## Ti6Ga2Ge in P-62m
r2SCAN meta-GGA results
average volume per atom: 16.4 Å3/atom

## LiTlZnSe2 in P3m1
r2SCAN meta-GGA results
remark: the crystal is unstable
ΔE for Se(s) release: 1.07 eV per atom

## Ti3Se3SBr4 in Pm
r²SCAN+rVV10 results
average volume per atom: 24.6 Å3/atom

## Cs5Na3Br8 in Pmmm, gap: G0W0, wavelength: 589, thickness: 500
r²SCAN+rVV10 with independent particles and G0W0's gap, at 589 nm results
n at 589 nm (for ħω < direct Eg): 1.61
birefringence Δn at 589 nm for a photon energy below the direct gap: 0.002

## CsRbAu2 in C2/c
HSE06 hybrid DFT results
computed Eg (direct): 1.69 eV

## KAgF3 in Pnma
a study of an altermagnet's splitting in HSE06 (with r²SCAN's k-mesh correction) results
average altermagnetic splitting ⟨ΔE⟩ from HSE06: 0.003 eV

## ScNiBe2 in R-3m
DFT (PBE) results
crystallographic density Dx: 4.16 g/cm³
signed distance to the hull of all other phases (positive above): 26 meV atom⁻¹
cohesive energy per atom: 4.40 eV per atom
electronic density of states at the Fermi level N(EF): 0.63 per eV per atom

## Ca5Pd3O12 in P-62m
DFT (PBEsol) results
largest atomic magnetic moment: 0.17 μB
μ_0M_s: 0.08 T
modulus of the electron spin polarization P(EF): 47 %
FM stabilisation energy against the most favourable competing order: 6 meV per magnetic atom